Simulation summary

formula	system	method	remark	result
gas-phase ligand exchange Ti(N(CH3)2)4 + AlH3 → TiH(N(CH3)2)3 + AlH2(N(CH3)2)	-	collision-limit rate theory on PBE0-D3(BJ)//ωB97X-D3(BJ)	not checked against measurements; no saddle was found, and the real rate may be far lower; the pair may be trapped as a complex	log10 rate constant (upper bound, cm3 molecule-1 s-1, 100 °C, high-P limit) -9.5; log10 rate constant (upper bound, cm3 molecule-1 s-1, 200 °C, high-P limit) -9.4; log10 rate constant (upper bound, cm3 molecule-1 s-1, 300 °C, high-P limit) -9.3; log10 rate constant (upper bound, cm3 molecule-1 s-1, 400 °C, high-P limit) -9.3
Co substituting for Ti at the (011) twin boundary in C54 TiSi2	0.88 solute atoms per nm², with a the shortest axis and c the longest	RPBE	not checked against measurements; the solute's site lies off the boundary plane	E_seg at the most stable site vs. the same site type in bulk TiSi2 (negative if bound) 0.03 eV
dissociation of an isolated Al(allyl) molecule into atomic aluminum and an allyl radical	-	r2SCAN-D4//ωB97X-D3(BJ)	not checked against measurements	ΔE_diss(0 K) 2.56 eV
surface reaction CHC(O)O(ads) + O(ads) → CC(O)O(ads) + OH(ads) on Ru(10-15)	-	optB88-vdW//rev-vdW-DF2	not checked against measurements	reaction energy at infinite separation of the adsorbed species -0.21 eV